Computed values

| Crystal | Space group | Functional | C_abs/V of a small sphere in water (400–700 nm) [μm²/μm³] | C_abs/V of a small sphere in water (700–1350 nm) [μm²/μm³] |
|---|---|---|---|---|
| LaNi₃In₆ | Pmmn, orthorhombic | r2SCAN meta-GGA | 13 | 5.4 |
| Mg₂In₂Sn | C2/c, monoclinic | r2SCAN meta-GGA | 12 | 1.9 |
| Sc₂IrGe₃ | Cm, monoclinic | r2SCAN meta-GGA | 12 | 4.4 |
| Mg5NiAg6 | Immm | r2SCAN meta-GGA | 16 | 2.7 |
| TiIrZn₃ | P2₁/m, monoclinic | r2SCAN meta-GGA | 12 | 4.0 |
| BaSrIrGe | R3m, rhombohedral | r²SCAN+rVV10 | 30 | 9.3 |
| YAu6In2 | C2/m | r2SCAN meta-GGA | 16 | 3.3 |
| CaNi₂Si₂ | I4/mmm, tetragonal | r2SCAN meta-GGA | 27 | 6.3 |
| ScMgPdAg | F4̄3m, cubic | r2SCAN meta-GGA | 31 | 4.6 |
| CaAu₃ | Pmmn, orthorhombic | r2SCAN meta-GGA | 30 | 5.0 |
| DyMg₂Cu₉ | P6₃/mmc, hexagonal | r2SCAN meta-GGA | 23 | 2.0 |
| MgRh₂ | P6₃/mmc, hexagonal | r2SCAN meta-GGA | 12 | 3.5 |
| Hf₃Zr₂Sn | Cmmm, orthorhombic | r2SCAN meta-GGA | 14 | 4.7 |
| Nb3Ag2 | I4/mmm | r2SCAN meta-GGA | 11 | 4.2 |
| LaBi₂Sb₂ | Cmcm, orthorhombic | r²SCAN+rVV10 | 13 | 4.0 |
| Ni₅GeAs₂ | Immm, orthorhombic | r2SCAN meta-GGA | 20 | 4.8 |
| Ru3PdAl4 | Pmmm | r2SCAN meta-GGA | 17 | 9.7 |
| Ni3Sn4 | C2/m | r2SCAN meta-GGA | 13 | 4.9 |
| Pd₅PbSi | P4/mmm, tetragonal | r2SCAN meta-GGA | 17 | 3.3 |
| Sr₄GeSi₃ | Pmm2, orthorhombic | r2SCAN meta-GGA | 9.8 | 7.0 |
| La₂Ga₄Al₃ | Cmce, orthorhombic | r2SCAN meta-GGA | 11 | 3.2 |
| Y4GaSe2S | P2/m | r2SCAN meta-GGA | 24 | 11 |
| UAl₃C₃ | P6₃/mmc, hexagonal | r2SCAN meta-GGA | 11 | 4.8 |
| Mo₃Rh₅ | Cmmm, orthorhombic | r2SCAN meta-GGA | 7.0 | 2.2 |